{"formula": "Ti2TaAlC2", "sg": "P-3m1", "xc": "PET-OMat-S (machine-learned potential)", "shear modulus (Hill average) [GPa]": 124.0, "Young's modulus (Hill average) [GPa]": 299.1, "elastic constant C11 [GPa]": 332.6, "elastic constant C12 [GPa]": 82.40, "elastic constant C13 [GPa]": 93.57, "elastic constant C33 [GPa]": 319.8}